DFT results

Within HSE06, Pt₂NiZn(100) surface (I4/mmm) (t_film = 9.7 Å) is found to have a density of states within about 0.2 eV of the Fermi energy of 0.256 states/eV per atom, a spin polarisation in the vicinity of the Fermi level of -11.59 % and a maximum spin magnetic moment on a single atom of 1.446 Bohr magnetons.
Within HSE06, the (010) surface of Rb2AgCl7 (C2/m) (10.3 Å film) is found to have a surface energy per unit area of 0.10 J/m^2.
Within r2SCAN, a (110) surface slab of TbPd₂Sn (~10 Å thick, outermost Sn replaced by Pb) (remark: doubtful: the cell isn't fully relaxed) is found to have a net magnetic moment μ of 1.55 μB/atom.
The V_Ta⁰ defect (site 3 of 3) in Ta₃Nb₂TiC₆ (P1) (24-atom cell, chemical potentials of the pure elements) was studied in HSE06 (remark: doubtful: it includes the strain energy of another functional's geometry), where its ΔE_f equals 5.96 eV.
Within r2SCAN, InGa₂AlP₂As₂ (Fmm2) is found to have a B_0 of 76 GPa.
Within PBEsol, MnNiZn₆ (P4/mmm) is found to have a net magnetic moment μ of 0.35 μB/atom.
RbAgC2 (P4/mmm) was studied in TM, where its average volume per atom equals 25.9 Å³/atom.
NiAs-type palladium monotelluride(10-10) surface (t_film = 7.2 Å) was studied in HSE06 (remark: doubtful: it includes the strain energy of another functional's geometry), where its surface energy per unit area equals 0.34 J/m^2.
Within LAK, RuSeTe(100) surface (P2₁/c) (t_film = 12.3 Å) is found to have an electron affinity χ of 3.87 eV.
Within vdW-DF2, the Ge_Al defect (site 1 of 3) in RuCu₄Al₁₀ (I4/mmm) (sublattice concentration 1/20) is found to have a density of states within about 0.4 eV of the Fermi energy of 0.366 states/eV per atom.
The Ti_Si⁰ defect in titanium orthosilicate (TiSiO₄) (P-42₁m) (48-atom cell, chemical potentials of the pure elements) was studied in HSE06, where its ΔE_f equals -1.43 eV.
Ga₃AlP₃As (Pmm2) was studied in HSE06, where its computed widest gap in the density of states around E_F equals 2.074 eV and its computed energy gap between occupied and unoccupied states equals 2.074 eV.
SrMg₂Sn₂ (P4/nmm) was studied in HSE06, where its density of states within about 0.2 eV of the Fermi energy equals 0.140 states/eV per atom.
The (110) surface of CaV3O8 (C2/m) (4.7 Å film) was studied in r2SCAN+rVV10, where its surface energy per unit area equals 0.58 J/m^2.
Within HSE06, Mg4ScTi3Rh4Pt4 (P-42m) (remark: doubtful: the cell and its end members may not have kept one structure) is found to have a MgScRhPt–MgTiRhPt mixing energy (P-42m endmembers as reference) of -3.237 meV atom⁻¹.
Within PBEsol, Rh₄Co₄Hg₄Al₃Ga (P-43m) is found to have a density of states within about 0.4 eV of the Fermi energy of 0.888 states/eV per atom, a spin polarisation in the vicinity of the Fermi level of -17.90 %, a maximum spin magnetic moment on a single atom of 0.236 Bohr magnetons and a RhCoHgAl–RhCoHgGa mixing energy (F-43m endmembers as reference) of -0.953 meV atom⁻¹.